DFT results

compound; symmetry; system; functional; density of states within about 0.2 eV of the Fermi energy [states/eV per atom]; energy difference ΔE with respect to the unstrained lattice [meV atom⁻¹]; average in-plane stress (tensile positive) [GPa]
ordered CoNiGe0.5Si1.5; Pm, No. 6; -1.5% biaxial strain in the (001) plane; PBE; 0.378; 5.321; -4.610